First-principles data

1. Ge3Sn2S3Se2 [R3m], at 2 GPa: DFT-r2SCAN (remark: without LO-TO splitting) highest zone-center phonon frequency 261 cm-1
2. ordered Cd0.5Zn0.5O [P-4m2, No. 115]: PET-OMAD-S (machine-learned potential) (remark: without LO-TO splitting) highest zone-center phonon frequency 491 cm-1
3. TaWMo3 [I4mm, No. 107]: SevenNet-0 (machine-learned potential) (remark: without LO-TO splitting) highest zone-center phonon frequency 174 cm-1
4. InGa3BAs5 [R3m]: MACE-MPA-0 (machine-learned potential) (remark: without LO-TO splitting) highest zone-center phonon frequency 429 cm-1
5. BiCuO4 [Cmmm, No. 65]: DFT-PBEsol (remark: without LO-TO splitting) highest zone-center phonon frequency 589 cm-1
6. CoBiS [Pmn2_1, No. 31]: DFT-HSE06 (remark: without LO-TO splitting) highest zone-center phonon frequency 341 cm-1
7. CsAuCdTe2 [Cmme, No. 67]: DFT-HSE06 (remark: without LO-TO splitting) highest zone-center phonon frequency 191 cm-1
8. Cu2InAlS2Se2 [C2]: PET-OMat-S (machine-learned potential) (remark: without LO-TO splitting) highest zone-center phonon frequency 393 cm-1
9. LaCuS2 [P3m1, No. 156], [0001]–[1-100] shear strain: +0.75%: DFT-PBEsol (remark: without LO-TO splitting) highest zone-center phonon frequency 326 cm-1
10. FrRb2Ag3Sb2 [R-3m, No. 166]: DFT-PBEsol (remark: without LO-TO splitting) highest zone-center phonon frequency 203 cm-1
11. Y2BiO2 [I4/mmm]: DFT (LDA) (remark: without LO-TO splitting) highest zone-center phonon frequency 559 cm-1
12. KCaI2Br [P1], +2% biaxial strain in the (001) plane: DFT-r2SCAN (remark: without LO-TO splitting) highest zone-center phonon frequency 191 cm-1
13. Sc3AsS2Se4 [Cm]: r2SCAN+D3(BJ) (remark: without LO-TO splitting) highest zone-center phonon frequency 328 cm-1
14. L12 TiZn3 [Pm-3m, No. 221]: PET-OMAD-S (machine-learned potential) (remark: without LO-TO splitting) highest zone-center phonon frequency 252 cm-1
15. Ca2PdAuP2 [P-6m2, No. 187]: DFT-PBEsol (remark: without LO-TO splitting) highest zone-center phonon frequency 311 cm-1
16. HgF [I4/mmm, No. 139]: HSE06+D3 (remark: without LO-TO splitting) highest zone-center phonon frequency 360 cm-1
17. ZrHf2C2 [Immm, No. 71]: DFT-PBEsol (remark: without LO-TO splitting) highest zone-center phonon frequency 599 cm-1
18. AgAlSSe [I2_12_12_1, No. 24]: PET-MAD-S 1.6 (machine-learned potential) (remark: without LO-TO splitting) highest zone-center phonon frequency 419 cm-1
19. BeSeO4 [I-4]: MACE-MPA-0 (machine-learned potential) (remark: without LO-TO splitting) highest zone-center phonon frequency 845 cm-1
20. BaPbF4 [P4/mmm, No. 123]: SevenNet-l3i5 (machine-learned potential) (remark: without LO-TO splitting) highest zone-center phonon frequency 313 cm-1
21. ScAg2Al3 [P6/mmm, No. 191], same cell size and shape as ScCu2Al3: DFT-PBEsol (remark: without LO-TO splitting) highest zone-center phonon frequency 545 cm-1
22. CdZn3STe3 [R3m]: DFT-PBEsol (remark: without LO-TO splitting) highest zone-center phonon frequency 258 cm-1
23. L12 Ni3Ge [Pm-3m]: vdW-DF-cx (remark: without LO-TO splitting) highest zone-center phonon frequency 293 cm-1
24. ordered In0.4Sc0.6N [C2/m, No. 12], same cell size and shape as Y2Sc3N5: DFT-PBEsol (remark: without LO-TO splitting) highest zone-center phonon frequency 541 cm-1